3R β-CuCNS in No. 160, Ge-for-Cu substitution (GeCu), site fraction 1/16 by r2SCAN+D3(BJ)-ATM → substitution energy 2.99 eV